Simulation summary

amorphous InGaZnO4, Zn atom (neighbours O at 1.92, 2.08 and 2.13 Å; H at 1.63 Å; nearest metal Ga at 3.14 Å; 1.63 Å from the defect) at interstitial H (charge -1; as H on metal; nearest metals Zn at 1.6 Å, Ga at 1.9 Å, Zn at 2.7 Å, Zn at 3.0 Å and Zn at 3.6 Å) by HSE06 ΔSCF on r2SCAN geometries (remark: not checked against measurements; a learned potential made the glass; usually not the lowest form at this charge; without the cell's charged background, about 0.2 eV higher per unit of positive charge) => Zn 2p core-level binding energy shift relative to the Zn average in the defect-free film 0.06 eV